Computed values

formula, space group, functional, result
PtScTaO6, P4_2nm, DFT-r2SCAN, first-neighbor distance r(Ta–O) 1.95 Å; first-neighbor distance r(Pt–O) 2.00 Å; first-neighbor distance r(Sc–O) 2.06 Å
Ca2YPtO6, P2_1/c, DFT-r2SCAN, first-neighbor distance r(Pt–O) 1.98 Å; first-neighbor distance r(Y–O) 2.20 Å; first-neighbor distance r(Ca–O) 2.35 Å
Ba8IrAgAu2, P2/m, DFT-r2SCAN, first-neighbor distance r(Ba–Ir) 3.06 Å; first-neighbor distance r(Ba–Au) 3.25 Å; first-neighbor distance r(Ba–Ag) 3.33 Å
PtTeCl, P4_2/mmc, r²SCAN+rVV10, first-neighbor distance r(Pt–Cl) 2.47 Å; first-neighbor distance r(Pt–Te) 2.58 Å